DFT results

clean (0001) surface of cobalt, surface Co atom (bonded to H and 9 Co; level with the adsorbate-free surface's top heavy atom; one of 2 alike) beside the adsorbed product of the step OH* → O* + H* (earlier: OH is adsorbed alone), areal coverage of 1.19 per square nanometer by RPBE ΔSCF on r2SCAN+rVV10 geometries (remark: its calibration, in a metal, may not carry over; the product may have lower forms; about the mean of a spin-split line) -> BE(Co 2p3/2) relative to the Fermi edge with single-line experimental calibration 778.12 eV